{"compound": "hexagonal Al3Pu", "space_group": "P6_3/mmc", "method": "r²SCAN", "states at Fermi level with spin-orbit coupling [per eV per atom]": 0.78}